With DFT (r2SCAN), we obtain for the (11$\bar{2}$0) facet of HfTi$_3$Nb$_2$Mo$_2$ intermetallic [R3m, rhombohedral] an electron work function of 4.4 eV.
With DFT (r2SCAN), we obtain for the (0001) facet of CaCu$_2$Si (calcium copper silicide) [P6$_3$/mmc, hexagonal] an electron work function of 2.7 eV.
Calculations on the (0001) facet of Mg$_2$N (magnesium nitride) [R$\bar{3}$m, rhombohedral] with DFT (r2SCAN) yield an electron work function of 3.6 eV.
Calculations on the (0001) facet of Ni$_2$Ga$_2$Al intermetallic [P$\bar{3}$m1, trigonal] (ISPIN = 1) with DFT (r2SCAN) yield an electron work function of 4.6 eV.
Calculations on the (10-12) surface of Na2Pt3Sb [P63/mmc] with DFT (r2SCAN) yield an electron work function of 3.5 eV.
With DFT (r2SCAN), we obtain for the (110) surface of Ni3Cu [Pm-3m] an electron work function of 4.5 eV.
With DFT (r2SCAN), we obtain for the (001) surface of Na4Pd2O [Pmma] an electron work function of 3.4 eV.
With DFT (r2SCAN), we obtain for the (211) facet of Ta$_3$Cu intermetallic [Pm$\bar{3}$n, cubic] an electron work function of 4.0 eV.
Calculations on the (001) facet of ScHf$_2$N$_3$ (scandium hafnium nitride) [I4/mmm, tetragonal] with DFT (r2SCAN) yield an electron work function of 1.9 eV.
With DFT (r2SCAN), we obtain for the (110) facet of Ti$_4$ON$_4$ [I4/m, tetragonal] an electron work function of 3.6 eV.
With DFT (r2SCAN), we obtain for the (301) facet of Li$_2$Pd$_5$In$_2$ intermetallic [P4/mmm, tetragonal] an electron work function of 4.3 eV.
Calculations on the (112) surface of Pd5Ag2Au5 [P-4m2] with DFT (r2SCAN) yield an electron work function of 5.0 eV.